When the europium indium oxide Eu3InO [No. 221] is calculated with a learned potential, on slabs that it relaxed and DFT didn't, the mean surface energy of the equilibrium shape, from slabs that a learned potential relaxed and DFT didn't is 0.75 J/m², the share of the equilibrium shape on its main form of face, from slabs that a learned potential relaxed and DFT didn't is 38 %, the flatness of the equilibrium shape, from slabs that a learned potential relaxed and DFT didn't is 1, the elongation of the equilibrium shape, from slabs that a learned potential relaxed and DFT didn't is 1 and the sphericity of the equilibrium shape, from slabs that a learned potential relaxed and DFT didn't is 0.96.
When Zr3Sb4O12 [No. 37] is calculated with r2SCAN, the depth of the self-trapped electron's level is 2.81 eV, the electron self-trapping energy is 1.04 eV and the self-trapping energy of an electron on a metal or metalloid is 1.04 eV.
We ran r2SCAN+rVV10 on the bismuth indium selenide Bi2InSe4 [No. 166] and found that its formation energy is -0.44 eV per atom.
When the Ca-Ag-Al compound Ca3Ag2Al7 [No. 166] is calculated with r2SCAN, the formation energy is -0.34 eV per atom.
We ran the study of doping limits (r2SCAN+rVV10, against HSE06's band edges) on InCuGeSe4 [No. 82] and found that its n-type doping limit below the conduction-band bottom is 0.70 eV and its p-type doping limit above the valence-band top is 0.21 eV.
When SrGaAlS4 [P4/nbm] is calculated with HSE06, the computed band gap is 3.74 eV.
We ran r2SCAN on Ta8ZrBa7O16N8 [No. 6] and found that its shear modulus is 93 GPa and its Young's modulus is 233 GPa.
When FeB2O4 [No. 2] is calculated with r2SCAN+U, the formation energy is -2.33 eV per atom.
When the (110) surface of Pd2Cu3 [P4/mmm] is calculated with r2SCAN, the surface energy is 1.62 J/m².
When CoC2N4H2 [No. 58] is calculated with r2SCAN+rVV10, without spin-orbit coupling, averaged at 300 K, over all directions, the mean hole mass is 3.79 mₑ.
We ran HSE06 on the magnesium zirconium nitride MgZrN2 [No. 141] and found that its computed least direct gap is 1.59 eV and its computed band gap with spin-orbit coupling is 1.57 eV.
When the (01-13) facet of tin telluride SnTe2 [No. 164] is calculated with r2SCAN+rVV10, the work function is 5.00 eV.
We ran r2SCAN+rVV10 on a neutral vacancy on the Ag sublattice in cesium silver tin telluride Cs2Ag2SnTe4 [No. 21] and found that its change of the net moment by a vacancy is 0.00 μB.
We ran r2SCAN on α-Pt12Si5 and found that its bulk modulus is 219 GPa.
When an Au interstitial in arsenopyrite-type IrN2 is calculated with r2SCAN (remark: may include the filling of a band, with the framework broken), the binding energy of one added Au atom is -11.97 eV.
We ran r2SCAN on the gallium aluminum oxide Ga2Al4O9 [No. 12] and found that its magnetic moment is 0.00 μB per atom.
We ran derived from a search for surface states (r2SCAN+rVV10) on the bismuth indium sulfide Bi2In4S9 [No. 11] and found that its share of the crystal's semilocal gap that the face keeps is 43 %.
When MoDyO4Br [No. 2] is calculated with HSE06 (remark: 4f levels left out), the computed band gap is 3.20 eV.
We ran r2SCAN+rVV10 on the Ba-Sr-Bi compound BaSrBi3 [No. 52] and found that its formation energy is -0.90 eV per atom.
When the radium strontium oxide RaSrO2 [No. 166] is calculated with r2SCAN, the volume is 20.2 Å³ per atom.
We ran r2SCAN on the gallium zirconium nitride GaZr6N3 [No. 11] and found that its shear modulus is 82 GPa and its Young's modulus is 209 GPa.
When the gallium vanadium oxide Ga2V3O8 [No. 186] is calculated with HSE06, the computed least direct gap is 1.78 eV.
When the (11-20) facet of Li-Mg compound Li7Mg6 [No. 166] is calculated with RPBE, the adsorption energy of H by RPBE is -0.52 eV.
We ran r2SCAN on the (001) surface of Pt5PbSi [P4/mmm] (remark: on the Pt side of (001), next to Pt) and found that its barrier to splitting adsorbed H2O in r2SCAN is 0.74 eV, its barrier to splitting gaseous H2O in r2SCAN is 0.26 eV, its energy of H2O's fragments side by side in r2SCAN is -0.28 eV and its transition-state energy for splitting H2O in r2SCAN is 0.257 eV.